| Formula | Space group | Case | Method | Cleaving energy [J/m²] |
|---|---|---|---|---|
| ordered In₀.₅Ga₀.₅Se | #164 | isolated sheet, 3L | MACE-MPA-0+D3(BJ) (machine-learned potential) | 0.31 |
| Mo₂ReS₃Se₃ | #8 | isolated sheet, 2L | r²SCAN+D3(BJ) | 0.45 |
| SnSSe | #12 | isolated sheet, 3L | MACE-MPA-0+D3(BJ) (machine-learned potential) | 0.38 |
| HfSnS₂Se₂ | #6 | isolated sheet, 1 monolayer | DFT-LDA | 0.26 |
| SbNbSe₄ | #10 | isolated sheet, 2L | PBE+D3(BJ) | 0.45 |
| ordered GeSe₀.₅Te₀.₅ | #26 | isolated sheet, 1 monolayer | rev-vdW-DF2 | 0.43 |
| WSSe | P-3m1 | sheet, 1 layer | DFT-LDA | 0.21 |
| Hf₃ZrN₄Cl₄ | #8 | isolated sheet, 2L | SevenNet-l3i5+D3(BJ) (machine-learned potential) | 0.33 |
| Sn₄S₄Te₃Se | #156 | isolated sheet, 2L | PBE+D3(BJ) | 0.41 |
| PbSnO₂ | #129 | isolated sheet, 3L | PBE+D3(BJ) | 0.50 |
| NbBiCl | P3m1 | sheet, 3 layers | DFT-LDA | 0.13 |
| WS3 | P4/ncc | sheet, 2 layers | r²SCAN+D3(BJ) | 0.37 |
| tantalum(IV) selenide | #194 | isolated sheet, 2L | optB86b-vdW | 0.44 |
| 4H-stannic sulfide | #186 | isolated sheet, 2L | PBE+D3(BJ) | 0.33 |
| W2S3Se | Cm | sheet, 1 layer | PBE+D3(BJ) | 0.56 |
| InGaSeTe | P3m1 | sheet, 2 layers | DFT-LDA | 0.16 |
| ScSbSTe₂ | #8 | isolated sheet, 1 monolayer | PBE+D3(BJ) | 0.42 |
| MoSeTe | #51 | isolated sheet, 1 monolayer | PBE+D3(BJ) | 0.57 |
| MoSSe | #186 | isolated sheet, 3L | PET-MAD-S 1.6+D3(BJ) (machine-learned potential) | 0.48 |
| BiSbTe₃ | #10 | isolated sheet, 1 monolayer | r²SCAN+D3(BJ) | 0.32 |
| ordered InSe₀.₅S₀.₅ | #8 | isolated sheet, 2L | PBE+D3(BJ) | 0.31 |
| YCI | #12 | isolated sheet, 2L | r²SCAN+D3(BJ) | 0.27 |
| 3R-MoS2 | R3m | sheet, 3 layers | PBE+D3(BJ) | 0.55 |
| 2H-molybdenum(IV) telluride | - | isolated sheet, 1 monolayer | rev-vdW-DF2 | 0.35 |